## sigma 13 symmetric [001] tilt grain boundary on the (320) plane of face-centred cubic Au
r2SCAN results
shortest Au–Au interatomic distance: 2.65 Å